Simulation summary

crystal; symmetry; case; method; remark; result
Pca2₁ ZrO2 with Ge on 6.25% and Ce on 6.25% of the cation sites; -; zero external stress, one Zr28Ge2Ce2O64 SQS supercell, one domain, index 1 for the long axis and 3 for the polar axis, pointing along P relative to fluorite; PBEsol; not checked against measurements; "elastic stiffness constant C44 64 GPa; elastic stiffness constant C55 48 GPa; elastic stiffness constant C66 86 GPa"
clean amorphous Al2O3 surface; -; "C atom (in C2H3O2; bonded to 2 O and C) of reacted acetic acid (split into C2H3O2 (on Al) and H (on O)), adsorbed at an areal density of 0.90/nm²"; r2SCAN+rVV10; "one small patch, and a learned potential made the glass; other products may be lower"; "shortest C-O bond distance 1.23 Å; length of the longest carbon–oxygen bond 1.31 Å; d(C–C) 1.50 Å; height along the surface normal, measured from the adsorbate-free slab's topmost heavy atom 2.6 Å"
amorphous Ga-Zn mixed oxide with a molar Ga-to-Zn ratio of 1:5; -; "O atom (bonded to 4 Zn; 3.17 Å from the defect) at an O vacancy (charge +2; the missing O was bonded to 4 Zn; nearest metals Zn at 2.3 Å, Zn at 2.4 Å, Zn at 2.6 Å, Zn at 3.3 Å and Zn at 3.4 Å)"; r2SCAN; "not checked against measurements; a learned potential made the glass; without the cell's charged background, about 0.2 eV higher per unit of positive charge; with the core hole its sign may differ"; "ΔEB(O 1s, initial state) with respect to the pristine-film O average 0.68 eV; change in the atom's initial-state O 1s binding energy on introducing the defect 0.54 eV"
beta-Si3N4; P63/m; Mg incorporated on the Si sublattice neighboring Hf incorporated on the Si sublattice (Mg_Si–Hf_Si), net magnetization 1 μB (q = +1), 0 μB (q = 0), metastable geometry for q = 0; HSE06; -; "(+/0) donor level above the valence band 0.21 eV; (+/0) donor level below the conduction band 5.56 eV"
perovskite SrZrO3 with 1 Ga for Zr and 1 Ta for Zr in 8 formula units; -; lowest arrangement found, stress-free, space group P-1; r2SCAN+rVV10; not checked against measurements; "effective coordination number of Zr 6; maximum displacement of zirconium atoms from their ideal sites 0.00 Å; average distance from Ta to its bonded neighbors 1.990 Å; min. Ta bond length 1.979 Å; effective coordination number of Ta 6; maximum displacement of tantalum atoms from their ideal sites 0.00 Å"
bare m-HfO2(001) surface; -; "F atom (bonded to 2 Hf of the surface; F-surface Hf 2.06 to 2.16 Å) of reacted ClF3 (split into ClF (on O) and 2 × F (on Hf)), adsorbed at an areal density of 0.95/nm²"; r2SCAN ΔSCF on r2SCAN+rVV10 geometries; "not checked against measurements; the surface is metastable, as it has a lower form; other products may be lower"; "F 1s core-level shift vs. the mean of the 3 F atoms bonded to Cl in gas-phase ClF3 -2.72 eV; initial-state contribution to the F 1s XPS shift relative to F bonded to Cl in the isolated ClF3 molecule, averaged over 3 such atoms -1.59 eV; final-state (screening) contribution to the F 1s binding-energy shift relative to F bonded to Cl in gaseous ClF3, averaged over 3 such atoms -1.13 eV"
reaction Si2H6* → SiH3SiH2* + H* on Si-terminated NbSi2(10-12) precovered with 7.8 CH3O per nm²; -; cell cross-section 1.53 nm^2; harmonic transition-state theory on rev-vdW-DF2; "this method missed its lab check on clean surfaces' barriers; the surface itself rearranges; the barrier may be far too high, as the top wasn't joined to the reactant; no saddle, as the path falls straight to the products"; log10 of the reactive sticking probability at 300 °C, assuming no blocking by the layer -12.8
rutile-structured TiO2 with Ti-site co-substitution of 1 Zn and 2 Ta per 16-f.u. supercell; -; lowest-energy configuration found, relaxed to zero stress, space group Cm; PBEsol; "not checked against measurements; the rutile cell can't hold a distortion that may lower it"; "min. optical phonon freq. at Γ (48 atoms/cell, no NAC) 52 1/cm; max. optical phonon freq. at Γ (48-atom cell, no NAC) 847 1/cm"
thermal ALD of CuAl2 on Al/Cu-terminated θ-CuAl2(101) from [CuI]3, then AlH(CH3)2; -; doses: 10 Pa for 2 s then 100 Pa for 10 s, with 5 s purges; a mean-field microkinetic model on optB88-vdW//rev-vdW-DF2 (worse than guessing on published processes); "this model missed its lab check; growth may be false or begin too cold, as the functionals may put it too far downhill; growth from the precursor alone may be false; saturation is unsure, as dense layers rebuild the surface; unlimited, CVD-like growth from an endless supply of gas, off the film's composition, with solid CuI favoured; the amount may depend on the film's assumed reach; the co-reactant alone keeps depositing its own metal"; "net Al atom uptake per ALD cycle at 200 °C 6400 atoms/nm²; net Cu atom uptake per ALD cycle at 200 °C 520 atoms/nm²"
HfZrO4; Pc; H interstitial defect neighboring Ti incorporated on the Hf sublattice (H_i–Ti_Hf), polar orthorhombic phase, Hf and Zr in alternate (001) planes, charge -2, spin 1/2, about C1 symmetry, nucleus: H with 1 Zr at 1.96 Å, 1 Hf at 1.98 Å and 2 O at 2.13 to 2.15 Å, part of the defect, 2.59 Å from the atom with the most spin; HSE06; -; "isotropic ¹H HFCC a_iso -1.63 MHz; ¹H anisotropic hyperfine constant b (A∥ = a + 2b) 4.91 MHz; ∫(ρ↑ − ρ↓) dV over the atom's Voronoi cell 0.007 electrons"
amorphous GeSe; -; reaction Ge-Ge + H2 → Ge-H + H-Ge of one molecule with one Ge-Ge bond, at one 2.52 Å bond picked as typical, with the attacked Ge bonded to 4 Ge, and the leaving Ge to 2 Se and 2 Ge at angles of 85°, 114° and 120° to the bond; r2SCAN+rVV10; "not checked against measurements; a learned potential made the glass"; insertion energy of the intact molecule from the gas phase to a site beside the bond in the empty glass 0.16 eV
magnesium- and tungsten-codoped wurtzite AlN, with 37.5% and 12.5% of cation sites occupied, respectively; -; cell relaxed to zero stress, single Al24Mg18W6N48 SQS, all units switched together via the layered hexagonal phase; r2SCAN+rVV10; an electronic state is unsure; "saddle-point volume per cation site 22.39 Å^3; lattice parameter ratio c/a of the transition-state structure 1.382"
bare Ru(0001); -; Co atom (bonded to 3 C and N, and to 2 Ru of the surface) of intact adsorbed Co(CO)3(NO), coverage 0.99 per nm²; PBEsol ΔSCF on r2SCAN+rVV10 geometries; "not checked against measurements; partly dissociated, with a bond stretched by over 18%; less sure for a transition metal in a compound"; ΔBE(Co 2p3/2) vs. Co bonded to N and 3 C in Co(CO)3(NO)(g) (adsorbate-free surface work function added) -3.29 eV
gaseous Te(NH2)(NEt2); -; name: amido(diethylamido)tellurium; ωB97M-V without VV10//ωB97X-D3(BJ); -; net dipole moment 1.89 D
tetragonal (P42/nmc) HfO2 co-doped with 6.25 at.% Ca and 12.5 at.% Nb (cation basis); -; zero stress, one Hf26Nb4Ca2O64 special quasirandom structure (SQS); r2SCAN+rVV10; the tetragonal cell is distorted, and is tetragonal only on average; mass density ρ 9.408 g/cm³
bixbyite In2O3; -; Y incorporated on the In sublattice (Y_In), substitutional on Wyckoff letter d (multiplicity 24), surrounded by 6 oxygen atoms averaging 2.19 Å away; HSE06; a further charge may be stable; only thermodynamically stable charge state 0.00 e
Sc-doped polar orthorhombic ZrO2 (Pca2₁) with Sc on 12.5% of cation sites and charge-compensating vacancies on 3.12% of O sites; -; (001) film, in-plane biaxial strain 0%, a single quasi-random Zr28Sc4O62 configuration; r2SCAN+rVV10; -; "mass density ρ 5.721 g/cm³; ω_eff of the polar phonons 262 1/cm"
NbB2; P6/mmm; H_i migration, without tunneling correction, fastest direction, parallel to the (001) plane; RPBE + harmonic transition-state theory on rescaled r2SCAN geometries and vibrations; "not checked against measurements; the real crystal is probably full of vacancies, unlike this ideal one; most of the impurity would be trapped at vacancies, so a measured diffusivity would be lower"; "base-10 logarithm of the diffusivity D (m²/s) at 100 °C -11.8; base-10 logarithm of the diffusivity D (m²/s) at 400 °C -9.5; base-10 logarithm of the diffusivity D (m²/s) at 800 °C -8.4; Arrhenius activation energy Ea of diffusion at 400 °C 0.38 eV; log₁₀ of the diffusivity prefactor in m²/s at 400 °C -6.6"
hydroxylated beta-Ga2O3 (010) surface with 5.8 terminal and 5.8 bridging OH groups per square nanometre; -; reaction O-H* + Ga(iPr)3 → O-Ga(iPr)2* + C3H8 (first ligand exchange), periodic surface cell, 1.37 nm²; transition-state theory on rev-vdW-DF2//r2SCAN+rVV10; r2SCAN+rVV10 missed its lab check on barriers; "log₁₀ of the first-order rate constant for reaction from the adsorbed state, in s⁻¹, at 100 °C 3.3; log₁₀ of the first-order rate constant for reaction from the adsorbed state, in s⁻¹, at 200 °C 5.4; log₁₀ of the first-order rate constant for reaction from the adsorbed state, in s⁻¹, at 300 °C 6.7; log₁₀ of the first-order rate constant for reaction from the adsorbed state, in s⁻¹, at 400 °C 7.7"
hydroxylated α-cristobalite SiO2(101) (single silanols, 4.9 OH/nm²); -; "reaction O-Hf(OiPr)3* → O-Hf(OH)(OiPr)2* + MeCH=CH2 (alkene elimination; following O-H* + Hf(OiPr)4 → O-Hf(OiPr)3* + iPrOH; the grafted Hf is bonded to one O and one OH of the surface), slab area 1.63 nm² per cell"; r2SCAN+rVV10; -; "length of the new O-H bond in the product (shorter of two) 0.96 Å; length of the new O-H bond in the product (longer of two) 0.97 Å"
GaN (0001) face bearing H2O on one in four first-layer Ga atoms and OH on all the others; -; etch step *Ga + *OH + HBr(g) → *Ga-Br + H2O(g) (HBr turning OH into H2O), 1.05 nm^2 surface supercell; transition-state theory on RPBE//r2SCAN+rVV10; "not checked against measurements; a higher saddle may lie on the way; other bonds change too; the polar slab has an unscreened field; the products lie above the transition state; the saddle covers only a later part of the step; the saddle may be that of another motion; the surface is metastable, as it has a lower form"; "log10 of the pseudo-first-order rate constant in s⁻¹ per free site, from the gas at 1 Torr and 250 °C -0.9; log10 of the pseudo-first-order rate constant in s⁻¹ per free site, from the gas at 1 Torr and 600 °C -0.1; log10 of the rate constant of crossing the barrier in s⁻¹ from the start of the path, 25 °C 5.7; log10 of the rate constant of crossing the barrier in s⁻¹ from the start of the path, 250 °C 8.5"
tetragonal (P42/nmc) Hf0.75Zr0.25O2 with Sc on 12.5% of the cation sites and compensating vacancies on 3.12% of the O sites; -; stress-free, one quasi-random Hf21Zr7Sc4O62 cell; HSE06; "the same calculation in r2SCAN+rVV10 missed its lab check; the tetragonal cell is distorted, and is tetragonal only on average"; "orientationally averaged static dielectric constant, clamped cell 32.2; minimum principal value of the static relative permittivity tensor at fixed strain 20.8; intermediate principal clamped static permittivity ε^S 31.7; largest principal static dielectric constant at fixed strain 43.9"
gaseous MgCp(NEt2)⁺; -; doublet, cation of: (cyclopentadienyl)(diethylamido)magnesium; ωB97X-D3(BJ); -; ZPE 6.051 eV
amorphous In-Ga-Zn oxide (In:Ga:Zn = 5:1:6); -; "O atom (bonded to 2 In and 2 Zn; 3.17 Å from the defect) at an O vacancy holding one H (charge -1; as H on metal; the missing O was bonded to 2 In and 2 Zn; nearest metals Zn at 2.0 Å, In at 2.0 Å, Zn at 2.2 Å, In at 2.4 Å and Zn at 3.1 Å)"; HSE06 on r2SCAN geometries; "such values missed their lab check; a learned potential made the glass; it may ionize in a larger cell; metals trap two of the electrons, and in HSE06 such forms are almost never as stable as charge +1"; ¹⁷O quadrupole coupling constant (C_Q) -2.33 MHz